SnWTe4 in P2/m (at 4 GPa) was studied in r2SCAN+rVV10, where its density of states within about 0.2 eV of the Fermi level equals 0.485 states/eV per atom.

ZrTi2GeO8 in P2 (+3% uniaxial strain along [010]) was studied in GGA-PBE, where its volume equals 12.3 Å³/atom.